tetragonal Sr2SbTaO6 (P4/mmm), under 8 GPa pressure / DFT-PBEsol / computed energy band gap 0.00 eV